Task: estimate the DD-PBE0 on HSE06 geometries result for a Sr dopant on a Ga site in monoclinic gallia (charge 0, spin 1/2, on the Ga site with 6 O at a mean 2.00 Å, about C1 symmetry, nucleus: Ga with 6 O at 1.93 to 2.09 Å, 2.09 Å from the atom with the most spin) (remark: a lower, rearranged state exists; the sign means little, as η is near 1).
Answer: ⁶⁹Ga quadrupole coupling constant -15.3 MHz

Q: What does PBEsol on HSE06 geometries give for a Be–Fe defect pair (Be(Ga)–Fe(Ga)) in gallium mononitride (charge -1, spin 5/2, about C1 symmetry, nucleus: Ga with 4 N at 1.94 to 1.96 Å, 3.24 Å from the atom with the most spin)?
A: The ⁶⁹Ga quadrupole coupling constant is 2.08 MHz and the Voronoi spin population of the atom is 0.013 electrons.